Within r²SCAN+rVV10, non-crystalline 54.2SiO$_2$-32.8BaO-13Nb$_2$O$_5$ (mol%) (remark: a learned potential made the glass; this method failed its lab check; its conductivities tend to be low) is found to have a Allen-Feldman thermal conductivity at 300 K of 0.534 W/(m K) and a thermal diffusivity at 300 K of 0.292 mm²/s. Within r²SCAN+rVV10, non-crystalline 46Ta$_2$O$_5$-54HfO$_2$ (mol%) (remark: a learned potential made the glass; this method failed its lab check; its conductivities tend to be low) is found to have a Allen-Feldman thermal conductivity at 300 K of 0.710 W/(m K) and a thermal diffusivity at 300 K of 0.308 mm²/s. Within r²SCAN+rVV10, non-crystalline 62.6In$_2$O$_3$·37.4ZnO (remark: a learned potential made the glass; this method failed its lab check; its conductivities tend to be low) is found to have a Allen-Feldman thermal conductivity at 300 K of 0.798 W/(m K) and a thermal diffusivity at 300 K of 0.315 mm²/s. Within r²SCAN+rVV10, non-crystalline SiO$_{1.687}$N$_{0.209}$ (remark: a learned potential made the glass; the cells have voids; this method failed its lab check; its conductivities tend to be low) is found to have a Allen-Feldman thermal conductivity at 300 K of 0.963 W/(m K) and a thermal diffusivity at 300 K of 0.567 mm²/s. amorphous Hf64Sr36 oxide was studied in r²SCAN+rVV10 (remark: a learned potential made the glass; this method failed its lab check; its conductivities tend to be low), where its Allen-Feldman thermal conductivity at 300 K equals 0.695 W/(m K) and its thermal diffusivity at 300 K equals 0.309 mm²/s. amorphous Hf37La31Al25Si7 oxide was studied in r²SCAN+rVV10 (remark: a learned potential made the glass; this method failed its lab check; its conductivities tend to be low), where its Allen-Feldman thermal conductivity at 300 K equals 0.739 W/(m K) and its thermal diffusivity at 300 K equals 0.325 mm²/s. Within r²SCAN+rVV10, non-crystalline Ge$_{20}$Te$_{45}$S$_{35}$ (remark: a learned potential made the glass; the alloy has partly unmixed; this method failed its lab check; its conductivities tend to be low) is found to have a Allen-Feldman thermal conductivity at 300 K of 0.136 W/(m K) and a thermal diffusivity at 300 K of 0.112 mm²/s. Within r²SCAN+rVV10, non-crystalline Hf$_{0.57}$Al$_{0.43}$O$_{1.254}$N$_{0.354}$ (remark: a learned potential made the glass; this method failed its lab check; its conductivities tend to be low) is found to have a Allen-Feldman thermal conductivity at 300 K of 0.840 W/(m K) and a thermal diffusivity at 300 K of 0.337 mm²/s.